Calculated properties

Formula, Symmetry, System, Method, Remark, Result
adsorbate-free (111) surface of CoSi2 with Si/Co/Si as its top three atomic layers, -, "O atom (bonded to C, and to Si of the surface) of intact adsorbed EtCOOH, surface coverage 0.91 nm⁻²", r2SCAN ΔSCF on r2SCAN+rVV10 geometries, "its lab check passed, but had no case like this; at best metastable, as a reacted form is lower", "EB(O 1s) (EF = 0, calibrated to one experimental line) 533.14 eV"
amorphous In-Ga-Zn oxide (In:Ga:Zn = 2:1:1), -, "O atom (bonded to 3 In and 1 Zn; 3.86 Å from the defect) at an O vacancy holding two H (charge +2; as one H on metal and a hydroxyl; the missing O was bonded to 4 In; nearest metals In at 2.0 Å, In at 2.3 Å, In at 2.4 Å, In at 2.7 Å and In at 3.6 Å)", HSE06 on r2SCAN geometries, such values missed their lab check; a learned potential made the glass, nuclear quadrupole coupling constant C_Q of ¹⁷O -2.22 MHz
the gas-phase dissociative electron attachment e⁻ + SiH(OH)3 → Si(OH)3⁻ + H, -, -, B2GP-PLYP-D3(BJ)//ωB97X-D3(BJ), not checked against measurements, thermodynamic energy threshold E_thr at 0 K 2.80 eV
H adlayer on the mixed N/Ti-terminated TiN(100) surface, -, A = 1.07 nm², RPBE//rev-vdW-DF2, not checked against measurements; at best metastable in rev-vdW-DF2, "adlayer formation energy per adsorbate at 13.0/nm², with gas-phase H2 as the reference state 0.55 eV; adlayer formation energy per adsorbate at 20.5/nm², with gas-phase H2 as the reference state 0.64 eV; adlayer formation energy per adsorbate at 22.4/nm², with gas-phase H2 as the reference state 0.65 eV"
isolated neutral Sn–Hf diatomic system, -, "lowest-lying state found, measured from the free-atom dissociation limit", scalar-relativistic r2SCAN, not checked against measurements, potential energy of interaction with the atoms 0.4 Å apart 7992.1 eV; potential energy of interaction with the atoms 0.45 Å apart 5498.9 eV; potential energy of interaction with the atoms 0.5 Å apart 3891.3 eV; potential energy of interaction with the atoms 0.6 Å apart 2104.9 eV; potential energy of interaction with the atoms 0.7 Å apart 1203.5 eV; potential energy of interaction with the atoms 0.8 Å apart 706.4 eV
unsupported 4-cation-layer slab model of the rutile (P42/mnm) GeO2 (100) surface, -, pristine surface, one-shot HSE06 on r2SCAN+rVV10 orbitals and geometries, this method missed its lab check; the k-mesh can miss a band edge, ionisation potential from the bulk valence band maximum averaged over the two faces 9.48 eV
the gas-phase dissociative electron attachment e⁻ + Mo(O)H2 → Mo(O)H + H⁻, -, -, B2GP-PLYP-D3(BJ)//ωB97X-D3(BJ), not checked against measurements, thermodynamic energy threshold E_thr at 0 K 2.41 eV
monoclinic HfO2, P21/c, "La on Hf's site next to a vacancy of O, on the O site with 3 Hf neighbours at a mean 2.08 Å, net spin 0 μB at charge +1 and 1 μB at charge 0", DFT (r2SCAN), "from an extrapolated curve; such barriers missed their lab check, and real ones can be far lower", classical barrier for electron capture at charge state +1 (configuration-coordinate diagram) 0.01 eV
gaseous CCl4, -, name: carbon tetrachloride, B2GP-PLYP-D3(BJ)//ωB97X-D3(BJ), not checked against measurements, adiabatic IE to a weakly bound cationic complex of fragments 10.64 eV; adiabatic electron affinity (AEA) with a strongly stretched anion geometry 1.11 eV; vertical detachment energy of the anion (strongly elongated geometry) 2.84 eV
3-layer stack of GaS in AbbA BccB CbbC stacking, -, "stacking listed bottom to top, anions in uppercase", HSE06-D3(BJ) on r2SCAN+rVV10 geometries, not checked against measurements, electrostatic potential difference (vacuum above minus vacuum below) -7.0 mV; out-of-plane dipole moment per unit area P_2D (positive upward) -0.062 pC/m
amorphous In-Ga-Zn oxide (In:Ga:Zn = 1:1:2), -, "O atom (bonded to 1 Ga and 3 Zn; 3.93 Å from the defect) at an O vacancy (charge 0; the missing O was bonded to 2 In and 2 Zn; nearest metals Zn at 1.7 Å, In at 2.2 Å, In at 2.6 Å, Zn at 3.0 Å and Ga at 3.1 Å)", DFT (r2SCAN), not checked against measurements; a learned potential made the glass; with the core hole its sign may differ, "O 1s XPS binding energy shift (initial-state approximation) referenced to the mean of all O sites in the defect-free film -0.10 eV; O 1s binding energy shift without final-state effects, relative to the same atom in the absence of the defect 0.01 eV"
H2 adsorbed on Ru(0001) already carrying 6.9 Cl adatoms per square nanometre, -, A = 1.02 nm², rev-vdW-DF2, this method missed its lab check on clean surfaces, binding energy to the surface (negative if bound) -0.06 eV
the intermediate in the aqueous oxidation of the Ge-H bond of Ge(SiH3)2(OH)-H (a cluster model of SiGe) by HO2⁻, -, "3 further explicit waters, etchant at 1 mol/L, multistep oxidation; at this point: adduct", ωB97M-V/SMD//B3LYP-D4, -, Wiberg bond order (WBO) of the germanium–hydrogen bond to the leaving group 0.92; charge of the central Ge in Knizia's intrinsic atomic orbital scheme 0.50 e; IAO charge on the leaving H -0.11 e
self-diffusion of gold along the Σ5 (310)[001] symmetric tilt boundary in fcc gold, -, -, DFT-PBEsol, the same calculation in r2SCAN missed its lab check; may depend on the cell's width, "v_Au migration energy, [1-30] direction 0.47 eV"
amorphous phase of InGaZnO4 (3 K/ps quench), -, "O atom (bonded to 1 In and 3 Zn; to 1 In and 2 Zn without the defect; 2.57 Å from the defect) at interstitial H (charge -1; as H on metal; nearest metals In at 1.8 Å, Ga at 2.7 Å, Zn at 2.9 Å, Ga at 2.9 Å and In at 2.9 Å)", DFT (r2SCAN), "not checked against measurements; a learned potential made the glass; usually not the lowest form at this charge; includes a lasting rearrangement of the glass; without the cell's charged background, about 0.2 eV higher per unit of positive charge; with the core hole its sign may differ", "O 1s XPS binding energy shift (initial-state approximation) referenced to the mean of all O sites in the defect-free film -0.24 eV; O 1s binding energy shift without final-state effects, relative to the same atom in the absence of the defect 0.03 eV"
aqueous [Cu(C4H4O4)(H2O)5], -, "octahedral, doublet, ligand bound by 1 carboxyl O; ligand, in any protonation state: succinate", ωB97M-V/SMD//B3LYP-D4 with no outer waters, -, HOMO energy -9.843 eV; orbital energy of the possibly diffuse LUMO -0.616 eV; implicit solvation energy -208.0 kJ mol⁻¹; dipole moment 17.38 D